BPSG with an atomic ratio B:P:Si = 3:2:14 (modeled as Si28B6P4O75), reaction P=O + H2O → P(OH)-OH of one molecule with one P=O bond, at one 1.46 Å bond picked for a low product, with the attacked P bonded to 4 O, and the double bond's O to 1 P, in the product; r2SCAN+rVV10 (remark: the glass is a bond-switching model; other bonds change too); net charge on the attacked P by Bader partitioning 3.80 e; net charge of the double-bond O atom (Bader partitioning) -1.47 e; Bader charge q of the O from the incoming molecule -1.46 e; q_Bader(transferred H) 0.66 e
P-doped silica glass (PSG, atomic P/Si = 1/8, Si32P4O74 supercell), reaction P-O + H2O → P-OH + H-O of one molecule with one P-O bond, at a representative 1.59 Å P–O bond, attacked P coordinated by 4 O, leaving O by 2 P, P–O–P angle 133°, before adsorption of the molecule; r2SCAN+rVV10 (remark: the glass is a bond-switching model); net charge on the attacked P by Bader partitioning 3.78 e; Bader charge on the leaving O atom -1.57 e